## tetragonal Zr2CuS4 (I41/amd), neutral V_Cu, 28-atom cell, from the pure elements
r²SCAN results
formation energy: 0.0 eV

## monoclinic Y6TaNbO14 (C2/m), neutral V_O (site 4 of 5), 44-atom cell, from the pure elements
WC results
remark: doubtful: it includes the strain energy of another functional's geometry
formation energy: 7.0 eV